Calculated properties

crystal & case & method & remark & C_Q(¹⁷O) [MHz] \\
\hline
amorphous In-Ga-Zn-O (In:Ga:Zn = 1:4:1) & O atom (bonded to 3 Ga; 3.74 Å from the defect) at an O vacancy (charge 0; the missing O was bonded to 3 In and 1 Ga; nearest metals Ga at 1.6 Å, In at 1.8 Å, In at 2.6 Å, In at 2.7 Å and Ga at 3.2 Å) & HSE06 on r2SCAN geometries & such values missed their lab check; a learned potential made the glass & 4.22 \\
amorphous ternary oxide containing gallium and zinc in a mole ratio of 1 to 5 & O atom (bonded to 1 Ga and 3 Zn; 2.94 Å from the defect) at an O vacancy (charge +2; the missing O was bonded to 1 Ga and 3 Zn; nearest metals Zn at 2.2 Å, Zn at 2.4 Å, Zn at 2.8 Å, Ga at 2.9 Å and Ga at 3.1 Å) & LAK on r2SCAN geometries & such values missed their lab check; a learned potential made the glass; includes a lasting rearrangement of the glass & 1.99 \\